* Fe₄Co₃Ir [Im3̄m, no. 229]: r²SCAN formation energy -0.20 eV per atom
* SrThSb [P4/nmm, no. 129]: r2SCAN+rVV10 formation energy -0.85 eV per atom
* TiCuZn₂ [P4/mmm, no. 123]: r²SCAN formation energy -0.14 eV per atom
* Zn₂(NH₂)F₃ [Cmcm, no. 63]: HSE formation energy -1.54 eV per atom
* Y₅Rh₂Te₂ [Cmce, no. 64]: r2SCAN+rVV10 formation energy -1.11 eV per atom
* Ca₄Sn₃Te₇ [R3̄m, no. 166]: r2SCAN+rVV10 formation energy -1.20 eV per atom
* Zr3AlGe2Si3 [Fdd2]: r²SCAN formation energy -0.48 eV per atom
* Ba₄Sc₇HfZr₄SbS₂₃ [P1, no. 1]: r2SCAN+rVV10 formation energy -2.09 eV per atom
* La₂MgSiN₄ [P3₁21, no. 152]: r2SCAN+rVV10 formation energy -1.54 eV per atom
* rhombohedral GeSe [R3m]: r2SCAN+D4 formation energy -0.19 eV per atom; vs observed: GeSe (Pnma): formation enthalpy -50.3 kJ/mol (298.15 K, fluorine combustion calorimetry)
* MgCd4O5 [I4/m]: r²SCAN formation energy -1.56 eV per atom
* TlNbO₃ [P2₁/c, no. 14]: r2SCAN+rVV10 formation energy -2.35 eV per atom